First-principles data

At the r2SCAN+U level, Pt2CoO6 [P-31m, no. 162] shows an enthalpy of formation of -0.72 eV per atom. According to DFT-r2SCAN, Ti2Yb2O5Se2 [C2/m, no. 12] has an enthalpy of formation of -2.91 eV per atom. At the DFT-r2SCAN level, Sc2Ru5InSi2 [P4/mbm] shows an enthalpy of formation of -0.63 eV per atom. According to DFT-r2SCAN, Co2CaSiB [I4mm, no. 107] has an enthalpy of formation of -0.36 eV per atom.